According to HSE06 hybrid DFT, Na3Cu3Sb2Se2S6 (P1) has a theoretical smallest direct gap of 1.392 eV.
Measurements on Ag2SiS3 (monoclinic, P21/c) find a density of 4.3988 g/cm³ (calculated from X-ray cell). According to HSE06 hybrid DFT, Ag2SiS3 (Cmc21) has a lattice constant a of 11.75 Å, a lattice constant b of 7.029 Å, a lattice constant c of 6.279 Å, a density of 4.355 g/cm³ and a mean distance to the nearest neighbour of 2.246 Å.
At the r2SCAN meta-GGA level, hafnium zirconium nitride (HfZr6N7) (R-3m) shows a density of states within about 0.4 eV of the Fermi level of 0.323 states/eV per atom.
At the DFT (PBEsol) level, Mo2WGe2Si4 (C2/m) shows a volume of 13.8 Å³ per atom.